compound & case & method & remark & zero-point energy correction to the reaction energy, from separated reactants to separated products [eV] \\
\hline
amorphous SiO2 with 4.1 OH per nm² & etch step (*O)SiF3 + HF(g) + NH3(g) → *OH + NH3(g) + SiF4(g) (HF breaking the last Si-O back bond, with NH3 as the proton's relay; once the site has reacted with 1 HF), at a site where one Si atom starts bonded to F at 1.56, F at 1.57, F at 1.57, O at 1.59 Å, 1.45 nm² cell & r2SCAN+rVV10 & one patch of a glass that a learned potential made; one site of one small amorphous model; the surface is metastable, as it has a lower form & 0.06 \\